According to DFT (PBEsol), Na5Ca4(AsO4)4F (I-4, #82) has a PBEsol orientation-averaged coefficient of linear thermal expansion α at 300 K in the full quasiharmonic approximation of 22.5 10⁻⁶/K and a fraction of the positive contribution to thermal expansion canceled by modes with negative Grüneisen parameters at 300 K (PBEsol) of 0.00 %.